Computed values

tetragonal B2NiRuSr in I-4m2, tetragonal by r²SCAN => interband ε_2 at 0.5 eV 20, interband ε_2 at 0.75 eV 44, interband ε_2 at 1 eV 32, interband ε_2 at 1.25 eV 19, interband ε_2 at 1.5 eV 16, interband ε_2 at 2 eV 15
La2Al3Ge in Pmm2 by r²SCAN => interband ε_2 at 3 eV 15, interband ε_2 at 5 eV 8.8
monoclinic C3Nb2Sc2 in C2/m, monoclinic by r²SCAN => interband ε_2 at 0.5 eV 24, interband ε_2 at 0.75 eV 29, interband ε_2 at 1 eV 25, interband ε_2 at 1.25 eV 20, interband ε_2 at 1.5 eV 17, interband ε_2 at 2 eV 13
hexagonal AsCTiV in P-6m2, hexagonal by r²SCAN => interband ε_2 at 3 eV 13, interband ε_2 at 5 eV 12
cubic CrNb in Pm-3m, cubic by r²SCAN => interband ε_2 at 0.5 eV 12, interband ε_2 at 0.75 eV 5.0, interband ε_2 at 1 eV 8.0, interband ε_2 at 1.25 eV 13, interband ε_2 at 1.5 eV 18, interband ε_2 at 2 eV 31
Sc3Rh2Pd in P4/mmm by r²SCAN => interband ε_2 at 3 eV 6.3, interband ε_2 at 5 eV 13
orthorhombic Nb12Sn3Te in Pmmm, orthorhombic by r²SCAN => interband ε_2 at 3 eV 22, interband ε_2 at 5 eV 9.3
rhombohedral AgAlGa2 in R3m, rhombohedral by r²SCAN => interband ε_2 at 3 eV 10, interband ε_2 at 5 eV 1.8